First-principles data

With rev-vdW-DF2, we obtain for a sheet of BN (P-6m2) (2 layers) a cleavage energy E$_{cl}$ of 0.4 J/m².
Calculations on a sheet of ZrPI (P3m1) (2 layers) with PBE+D3(BJ) yield a cleavage energy E$_{cl}$ of 0.6 J/m².
With PBE+D3(BJ), we obtain for a free-standing 2D crystal of tetragonal CdCl$_2$ (cadmium chloride) (P$\bar{4}$m2, No. 115) (1 layer) a cleavage energy E$_{cl}$ of 0.2 J/m².
With MACE-MPA-0+D3(BJ) (machine-learned potential), we obtain for a free-standing 2D crystal of monoclinic BiSb$_3$Se$_3$Te$_3$ (Cm, No. 8) (1 layer) a cleavage energy E$_{cl}$ of 0.5 J/m².